## Sb$_{2}$TiGaO$_{6}$ in I4/m, at 12 GPa
LDA results
lattice constant a: 5.223 Å
lattice constant c: 7.748 Å
density: 7.184 g/cm³
mean distance to the nearest neighbour: 2.007 Å
mean distance from the Ga site to its 6 nearest neighbours: 1.924 Å

## BaSr$_{7}$Zn$_{4}$S$_{12}$ (barium strontium zinc sulfide) in Pm
PBE results
lattice constant a: 8.576 Å
lattice constant b: 4.105 Å
lattice constant c: 16.68 Å
density: 3.949 g/cm³
mean distance to the nearest neighbour: 2.581 Å
β of the conventional cell: 90.06 °

## Ru$_{4}$PtCu$_{4}$Al$_{3}$ intermetallic in Cm, -1% biaxial strain in the (001) plane
PBE results
lattice constant a: 8.107 Å
lattice constant b: 4.726 Å
lattice constant c: 8.577 Å
density: 9.639 g/cm³
mean distance to the nearest neighbour: 2.420 Å
shortest distance from Pt to its first shell of neighbours: 2.395 Å

## K$_{2}$Sn$_{2}$Se$_{5}$ (potassium tin selenide) in C2/c, +1% biaxial strain in the (010) plane
PBEsol results
lattice constant a: 11.66 Å
lattice constant b: 8.102 Å
lattice constant c: 12.00 Å
density: 4.370 g/cm³
mean distance to the nearest neighbour: 2.729 Å
shortest distance from K to its first shell of neighbours: 3.272 Å

## Zn5S3SeTe in Imm2, -1% biaxial strain in the (001) plane
r2SCAN results
lattice constant a: 3.928 Å
lattice constant b: 3.929 Å
lattice constant c: 28.06 Å
density: 4.830 g/cm³
mean distance to the nearest neighbour: 2.393 Å
shortest distance from S to its first shell of neighbours: 2.352 Å

## tetragonal AgInS$_{2}$, +3% biaxial strain in the (110) plane
PBEsol results
lattice constant a: 5.799 Å
lattice constant c: 11.67 Å
density: 4.865 g/cm³
mean distance to the nearest neighbour: 2.503 Å
shortest distance from S to its first shell of neighbours: 2.491 Å
longest distance from S to its first shell of neighbours: 2.539 Å
experimental value: unstrained AgInS2 (chalcopyrite, L.T., I-42d): a = 5.828, c = 11.19 Å (298 K); unstrained AgInS2 (laforetite, I-42d): density = 4.92 g/cm³

## CoNi$_{2}$Al$_{3}$ intermetallic in P4/mmm, +1% biaxial strain in the (001) plane
PBEsol results
lattice constant a: 2.886 Å
lattice constant c: 16.94 Å
density: 6.057 g/cm³
mean distance to the nearest neighbour: 2.476 Å
shortest distance from Al to its first shell of neighbours: 2.461 Å
longest distance from Al to its first shell of neighbours: 2.886 Å

## Ge$_{3}$N$_{4}$ in I$\bar{4}$3d, at 15 GPa
r2SCAN results
lattice constant a: 6.661 Å
density: 6.156 g/cm³
mean distance to the nearest neighbour: 1.815 Å
mean distance from the Ge site to its 4 nearest neighbours: 1.815 Å
experimental value: Ge3N4 (phase not stated) at ambient pressure: density = 5.24 g/cm³ (298 K)

## ordered InP$_{0.2}$As$_{0.8}$ in I$\bar{4}$, -2% biaxial strain in the (001) plane
PBEsol results
lattice constant a: 9.365 Å
lattice constant c: 6.179 Å
density: 5.544 g/cm³
mean distance to the nearest neighbour: 2.579 Å
shortest distance from As to its first shell of neighbours: 2.616 Å
longest distance from As to its first shell of neighbours: 2.621 Å

## GeSi3C4 in Cm
PBEsol results
lattice constant a: 11.58 Å
lattice constant b: 3.118 Å
lattice constant c: 5.400 Å
density: 3.944 g/cm³
mean distance to the nearest neighbour: 1.896 Å
β of the conventional cell: 117.8 °

## GeSbSe in Pnna
PBE+D3(BJ) results
lattice constant a: 5.378 Å
lattice constant b: 10.79 Å
lattice constant c: 11.89 Å
density: 5.262 g/cm³
mean distance to the nearest neighbour: 2.488 Å
shortest distance from Se to its first shell of neighbours: 2.396 Å

## tetragonal ZnF$_{2}$, -3% uniaxial strain along [001]
PBE results
lattice constant a: 4.855 Å
lattice constant c: 3.084 Å
density: 4.723 g/cm³
mean distance to the nearest neighbour: 2.049 Å
shortest distance from F to its first shell of neighbours: 2.049 Å
longest distance from F to its first shell of neighbours: 2.084 Å
experimental value: unstrained ZnF2 (C4 (rutile) type, P42/mnm): a = 4.73, c = 3.15 Å; unstrained ZnF2 (tetragonal, P42/mnm): density = 4.9 g/cm³

## Cu$_{2}$InGaO$_{4}$ (copper indium gallium oxide) in P$\bar{3}$m1, at 9 GPa
PBEsol results
lattice constant a: 3.053 Å
lattice constant c: 11.49 Å
density: 6.724 g/cm³
mean distance to the nearest neighbour: 1.873 Å
shortest distance from Ga to its first shell of neighbours: 2.005 Å
longest distance from Ga to its first shell of neighbours: 2.005 Å

## TiTa$_{5}$Ru$_{6}$ intermetallic in P2/m, at 12 GPa
r2SCAN results
lattice constant a: 5.342 Å
lattice constant b: 4.299 Å
lattice constant c: 7.838 Å
density: 14.46 g/cm³
mean distance to the nearest neighbour: 2.607 Å
shortest distance from Ta to its first shell of neighbours: 2.592 Å

## NiCu3 in R-3m, -0.5% biaxial strain in the (0001) plane
PBE results
lattice constant a: 2.522 Å
lattice constant c: 25.05 Å
density: 9.004 g/cm³
mean distance to the nearest neighbour: 2.521 Å
shortest distance from Cu to its first shell of neighbours: 2.520 Å
longest distance from Cu to its first shell of neighbours: 2.570 Å

## ScN (scandium nitride) in Fm$\bar{3}$m, +1% uniaxial strain along [111]
LDA results
lattice constant a: 4.437 Å
density: 4.483 g/cm³
mean distance to the nearest neighbour: 2.219 Å
shortest distance from N to its first shell of neighbours: 2.219 Å
longest distance from N to its first shell of neighbours: 2.219 Å
mean transverse strain: -0.189 %
experimental value: unstrained ScN (B1, Fm-3m): density = 4.21 g/cm³; unstrained ScN (rocksalt, Fm-3m): a = 4.502 Å

## BaSnZr$_{2}$O$_{6}$ (barium tin zirconium oxide) in Pmm2, -0.5% biaxial strain in the (001) plane
r2SCAN results
lattice constant a: 4.150 Å
lattice constant b: 8.314 Å
lattice constant c: 4.260 Å
density: 6.037 g/cm³
mean distance to the nearest neighbour: 2.148 Å
shortest distance from O to its first shell of neighbours: 1.981 Å

## L11 NiCu
PBEsol results
lattice constant a: 2.472 Å
lattice constant c: 12.21 Å
density: 9.425 g/cm³
mean distance to the nearest neighbour: 2.472 Å
shortest distance from Ni to another atom: 2.472 Å

## SrCaPI in Pmm2
PBEsol results
lattice constant a: 4.674 Å
lattice constant b: 4.772 Å
lattice constant c: 7.401 Å
density: 2.873 g/cm³
mean distance to the nearest neighbour: 2.860 Å

## InLiO (indium lithium oxide) in P4$_{2}$22, at 6 GPa
PBE results
lattice constant a: 6.174 Å
lattice constant c: 4.912 Å
density: 4.887 g/cm³
mean distance to the nearest neighbour: 1.914 Å
shortest distance from In to its first shell of neighbours: 2.235 Å
longest distance from In to its first shell of neighbours: 2.235 Å

## SmLaMn$_{10}$ intermetallic in Immm
PBE results
lattice constant a: 5.153 Å
lattice constant b: 7.943 Å
lattice constant c: 9.351 Å

## CSi$_{3}$ in P3m1
r2SCAN results
lattice constant a: 3.415 Å
lattice constant c: 11.69 Å
density: 2.709 g/cm³
mean distance to the nearest neighbour: 2.024 Å
shortest distance from Si to its first shell of neighbours: 1.905 Å
longest distance from Si to its first shell of neighbours: 2.347 Å

## Pd$_{3}$Au$_{3}$Sn$_{2}$ intermetallic in Pmm2, at 4 GPa
r2SCAN results
lattice constant a: 4.665 Å
lattice constant b: 5.885 Å
lattice constant c: 4.940 Å
density: 14.05 g/cm³
mean distance to the nearest neighbour: 2.818 Å
shortest distance from Au to its first shell of neighbours: 2.798 Å

## ε-FeSi in P213
PBEsol results
lattice constant a: 4.403 Å
density: 6.529 g/cm³
mean distance to the nearest neighbour: 2.257 Å
shortest distance from Fe to another atom: 2.257 Å
experimental value: a = 4.489 Å (B20, 298 K), density = 6.1 g/cm³ (300 K)

## Sr$_{4}$Co$_{2}$O$_{7}$ (strontium cobalt oxide) in Cmce
PBE+U results
lattice constant a: 12.53 Å
lattice constant b: 5.518 Å
lattice constant c: 10.73 Å

## TaNb$_{2}$WC$_{4}$ (tantalum niobium tungsten carbide) in Pmm2
PBEsol results
lattice constant a: 2.849 Å
lattice constant b: 2.984 Å
lattice constant c: 10.38 Å
density: 11.26 g/cm³
mean distance to the nearest neighbour: 2.225 Å
shortest distance from C to its first shell of neighbours: 2.177 Å

## Ta5NbN6 in R3
PBEsol results
lattice constant a: 5.421 Å
lattice constant c: 18.13 Å
density: 11.68 g/cm³
mean distance to the nearest neighbour: 1.970 Å
shortest distance from N to its first shell of neighbours: 1.967 Å
longest distance from N to its first shell of neighbours: 2.117 Å

## WO$_{3}$ (tungsten oxide) in Pbca
r2SCAN results
remark: doubtful
lattice constant a: 7.442 Å
mean distance to the nearest neighbour: 1.801 Å
shortest distance from W to another atom: 1.778 Å

## Ga2NAs in P3m1, +2.4% biaxial strain in the (0001) plane
PBEsol results
lattice constant a: 3.657 Å
lattice constant c: 5.955 Å
density: 5.499 g/cm³
mean distance to the nearest neighbour: 2.106 Å
shortest distance from N to its first shell of neighbours: 1.948 Å
longest distance from N to its first shell of neighbours: 2.168 Å

## NbTi$_{3}$Si$_{4}$ (niobium titanium silicide) in Pmmm
LDA results
lattice constant a: 3.524 Å
lattice constant b: 4.262 Å
lattice constant c: 7.540 Å
density: 5.115 g/cm³
mean distance to the nearest neighbour: 2.571 Å

## Hg$_{2}$Zn$_{2}$S$_{3}$Se in P3m1, -1.2% biaxial strain in the (11-20) plane
PBE results
lattice constant a: 4.052 Å
lattice constant c: 26.72 Å
density: 6.105 g/cm³
mean distance to the nearest neighbour: 2.433 Å
shortest distance from Zn to its first shell of neighbours: 2.325 Å
longest distance from Zn to its first shell of neighbours: 2.490 Å

## TiBiFe2O6 in R3, uniaxial strain ε = -0.75% along [0001]
PBEsol results
remark: not the ground state
lattice constant a: 5.306 Å
lattice constant c: 14.08 Å
density: 6.741 g/cm³
mean distance to the nearest neighbour: 1.981 Å
shortest distance from Fe to its first shell of neighbours: 1.948 Å
longest distance from Fe to its first shell of neighbours: 2.174 Å